Computed values

PBEsol ΔSCF on r2SCAN geometries run on zinc-blende GaP, N-Zn pair (NP–ZnGa), charge -1, atom: N with 3 Ga at 2.01 Å and 1 Zn at 2.13 Å, part of the defect (remark: such values missed their lab check; one k-point can split like atoms by about 0.3 eV) finished: N 1s BE shift referenced to the nitrogen-on-phosphorus defect with charge 0 = -0.58 eV
harmonic transition-state theory on r2SCAN+rVV10//rev-vdW-DF2 run on reaction Al(N(CH3)2)3* → Al(N(CH3)2)2* + N(CH3)2* on Al/Sc-terminated Al3Sc(111) precovered with 2.0 (MeCp) per nm², lateral cell area: 2.03 nm² (remark: the same calculation in rev-vdW-DF2 missed its lab check on clean surfaces' barriers; the surface itself rearranges; may be too fast, as any rise to the separated fragments isn't counted) finished: lg(k_fwd/s⁻¹) at 200 °C = 7.4, lg(k_fwd/s⁻¹) at 300 °C = 8.3, lg(k_fwd/s⁻¹) at 400 °C = 9.0, log10 of the reactive sticking probability at 300 °C, assuming no blocking by the layer = 0.0
r2SCAN+rVV10//rev-vdW-DF2 run on adsorbed SiH2CH3 on CoSi(100) (mixed Co/Si termination, PF3 precoverage 4.3 nm⁻²), lateral cell area: 1.17 nm² (remark: the same calculation in rev-vdW-DF2 missed its lab check on clean surfaces; the slab's lower magnetic state isn't used) finished: formation energy referenced to gas-phase CH4, SiH4 and H2 = -0.72 eV, change in E_ads with respect to the pristine surface (positive = less strongly bound) = 0.53 eV
r2SCAN+rVV10 on rescaled rev-vdW-DF2 geometries run on Sc filling a single Ni vacancy 0.7 Å beneath the δ-Ni2Si(100) surface with Ni termination, lattice parameters b < a < c, Sc moves off the lattice site on relaxation (remark: the same calculation in rev-vdW-DF2 missed its lab check on pure metals; run without spin, though it may be magnetic; reference state: a whole plane shifted sideways, so it may depend on the slab's size) finished: segregation energy relative to the equivalent site 3.8 Å below the surface (negative if this site is favored) = -1.24 eV
r2SCAN+rVV10 run on hydrogenated a-Si containing 10 atomic percent hydrogen (represented by H12Si108), reaction Si-H + CH3OH → Si-OCH3 + H2 of one molecule with one Si-H bond, at one 1.49 Å bond picked as typical, with the attacked Si bonded to 1 H and 3 Si, and the leaving H to 1 Si, at the transition state (remark: a learned potential made the glass) finished: imaginary frequency (rest of the glass fixed) = 971 cm^-1, leaving-group distance d(Si–H_lg) at the attacked Si = 1.70 Å, distance of the molecule's oxygen atom from the attacked silicon atom = 1.91 Å, O–H distance (O from the molecule, H the transferred atom) = 1.36 Å, distance between the leaving H and the transferred H = 0.93 Å
DFT-LDA run on (Y, Nb) co-doped SrZrO3 perovskite (1 Y and 1 Nb on Zr sites per 8 f.u.), lowest-energy configuration found, zero stress, space group P-1, pseudocubic axes with a ≤ b ≤ c (remark: the same calculation in PBEsol on the r2SCAN+rVV10 structure missed its lab check) finished: clamped-ion permittivity ε_∞,a = 4.67, electronic dielectric constant ε_∞ along b = 4.69, clamped-ion dielectric constant in the c direction = 4.70
DD-r2SCAN run on diamond cubic Si, In-Fe pair (In_{Si}–Fe_{i}), ground-state structure at each charge state q finished: (+/0) charge transition level above the VBM = 0.10 eV, pressure coefficient of the (+1/0) charge transition level with respect to the valence band edge = -10 meV/GPa, d(E_C − E_T)/dp, +1/0 level = -7 meV/GPa
DD-r2SCAN run on InGaZnO4 in P2/m, Ga-vacancy pair (GaZn–VIn), cations ordered, In site, first shell of 6 O with mean distance 2.19 Å, m_tot = 1 μB at q = +1 and 2 μB at q = 0, metastable (not lowest-energy) state at q = +1 (remark: may be a broken-symmetry spin state; one charge is never the lowest (negative U); the same atoms are lower as another defect) finished: (+/0) charge transition level above the VBM = 1.21 eV, (+/0) charge transition level below the CBM = 2.87 eV
DFT-LDA run on polar o-ZrO2 co-doped with cation-site Al (3.12%) and anion-site Cl (1.56%), all stresses relaxed to zero, one SQS model Zr31AlO63Cl, homogeneous (not domain-wall) switching with polar and spacer layers swapped (remark: the same calculation in r2SCAN+rVV10 missed its lab check; real films switch at far lower fields) finished: intrinsic coercive field from max. dE/dP along the path, forward switching = 9.0 MV/cm, homogeneous-switching coercive field from the path's steepest slope, backward = 5.1 MV/cm
PBEsol on HSE06 geometries run on 4H-SiC, Be-P pair (BeSi–PC), 4H, charge state 0, S = 1/2, hexagonal Si and quasi-cubic C sites, approximately C1 symmetry finished: spin population summed over all Be atoms = 0.05 electrons, spin population summed over all C atoms = 0.65 electrons, spin population summed over all P atoms = 0.18 electrons, spin population summed over all Si atoms = 0.12 electrons
r2SCAN meta-GGA run on TiN in Fm-3m, (100) cleavage through a layer of substitutional Al on Ti sites, Al at 2.79 atoms per nm² = 1 per 4 primitive cells of the plane, no net charge, fracture between atomic planes spaced 2.12 Å, Ti+N-terminated on both sides finished: decohesion energy without relaxation at a separation of 0.25 Å beyond the equilibrium interplanar spacing = 0.478 J/m2, decohesion energy without relaxation at a separation of 0.38 Å beyond the equilibrium interplanar spacing = 0.885 J/m2, decohesion energy without relaxation at a separation of 0.45 Å beyond the equilibrium interplanar spacing = 1.108 J/m2, decohesion energy without relaxation at a separation of 0.65 Å beyond the equilibrium interplanar spacing = 1.704 J/m2, decohesion energy without relaxation at a separation of 0.9 Å beyond the equilibrium interplanar spacing = 2.301 J/m2, decohesion energy without relaxation at a separation of 1.4 Å beyond the equilibrium interplanar spacing = 2.981 J/m2
r2SCAN+rVV10 run on parallel bilayer of CdI2-type ZnBr2 on HfSe2 in AbC CaB stacking, stacking sequence read from the bottom up, capital letters denote anions, lattice-matched by strain (remark: not checked against measurements) finished: relative stacking energy (AbC AbC taken as zero) = 64.81 meV per unit cell, distance from the top atomic plane of the lower layer to the bottom atomic plane of the upper layer = 3.814 Å, out-of-plane potential difference (top minus bottom, in vacuum) = 88.0 mV